the ordered IrAs0.5P1.5 (1 0 0) surface (P2_1) was studied in r2SCAN+rVV10, where its surface energy equals 1.59 J/m2.
The H interstitial in TaVC2 (I4_1/amd) was studied in r2SCAN meta-GGA (remark: in a cell of 16 atoms), where its binding energy of one added H atom equals -1.40 eV and its volume that one added H atom takes up equals 3.6 Å³.
Within r2SCAN meta-GGA, the Mo5Re (0 0 1) surface (P2_1/m) (slab: large) is found to have an adsorption energy of H2O by r2SCAN of -0.85 eV, an adsorption energy of NH3 by r2SCAN of -1.15 eV and an adsorption energy of H2O less that of NH3 by r2SCAN of 0.30 eV.
Zn2SiSe4 (I-4) was studied in HSE06 hybrid DFT, where its calculated band gap equals 2.82 eV.